DFT results

bare TiN(100), full inhibitor layer of CF3C2H4SH (bound by CF3C2H4SH → C3H4SF3* + ½ H2), 1.78 nm² cell, 5.6 molecules per nm²; r²SCAN+rVV10 (remark: this method missed its lab check on layers' densities and losses; its electronic state is in doubt; the full layer is bonded otherwise than a lone molecule); mean energy of reaction per molecule: -1.41 eV